Calculated properties

## Bi₃SbO₇ (No. 2), gap: G0W0
r2SCAN with the gap of G₀W₀@r2SCAN, with independent particles results
max. principal optical refractive index extrapolated to zero photon energy: 2.25
single-oscillator energy E_0: 7.7 eV

## IrP₂ (No. 14)
Meep, on r2SCAN+U+rVV10 with the gap of HSE06 results
extinction ratio of the wire grid at 193 nm: 26.0 dB
193 nm transmittance as a wire-grid polarizer: 35 %

## SrCoGe2O6 (C2/c)
PBEsol+DMFT at 600 K with no U on the anions, paramagnetic, at long wavelengths results
DMFT refractive index n in the long-wavelength limit: 1.95

## SrCoF6 (R-3m)
r2SCAN+U results
ρ: 4.45 g/cm³
formation energy with respect to competing phases: -89 meV atom⁻¹

## GaY₃S₂ (No. 71), (0 1 0) face
r2SCAN meta-GGA results
surface energy σ: 0.79 J/m^2

## CrBaTeO₆ (No. 5)
r2SCAN+U results
ρ: 5.16 g/cm³
formation energy with respect to competing phases: 19 meV atom⁻¹

## BaZn2(BO3)2 (P212121), (031) surface
r2SCAN meta-GGA results
remark: perhaps lowered by a distortion
surface energy σ: 0.81 J/m^2

## ordered ZnTe₀.₂₅Se₀.₇₅ (No. 31)
r2SCAN+rVV10 results
volume per atom: 23.8 Å³/atom

## ScGd₃O₆ (No. 36)
r2SCAN+rVV10 results
elastic shear modulus: 63 GPa
Young's modulus E: 165 GPa

## MgGe₂O₃ (No. 62)
Boltzmann equation in r2SCAN results
r2SCAN BTE mode-averaged phonon linewidth normalized by frequency at 300 K: 24.80 %

## Y2GeBr2 (R-3m)
r2SCAN+D4 results
ρ: 4.68 g/cm³
formation energy with respect to competing phases: -79 meV atom⁻¹

## Sc₂Ho₃S₇ (No. 8)
DFT (PBEsol) results
ρ: 5.53 g/cm³
formation energy with respect to competing phases: 13 meV atom⁻¹
D(E_F): 0.13 per eV per atom

## Zn5Te4S (I-4), temperature: 600, bands: hse06, carriers: electrons, doping: 19
strained cells' levels (r2SCAN, without spin-orbit coupling) results
conduction-band deformation potential: 7.1 eV

## SrZn7O8 (P3m1)
r2SCAN with the gap of HSE06, with independent particles results
film extinction coefficient at 532 nm: 0.00
real part of the film's complex refractive index at 532 nm: 2.07

## FeMn₃Ge₂ (No. 38)
r2SCAN meta-GGA results
volume per atom: 13.9 Å³/atom

## Tl₂Li₂GeTe₄ (No. 42)
r2SCAN+rVV10 results
minimum optical phonon frequency at q = 0: 25 cm-1
ω_max(Γ) with LO–TO splitting: 388 cm-1